DFT results

We ran DFT-r2SCAN on an O atom (bonded to 4 Zn; 2.61 Å from the defect) at interstitial H (charge -1; as H on metal; nearest metals Zn at 1.7 Å, Ga at 1.8 Å, Zn at 2.7 Å, Ga at 2.9 Å and Zn at 3.0 Å) in amorphous-phase InGaZnO4 (remark: not checked against measurements; a learned potential made the glass; usually not the lowest form at this charge; without the cell's charged background, about 0.2 eV higher per unit of positive charge; with the core hole its sign may differ) and found that its initial-state O 1s binding-energy shift (relative to its element's mean in the defect-free film) is -0.15 eV and its initial-state O 1s binding-energy shift (relative to the same atom without the defect) is -0.26 eV.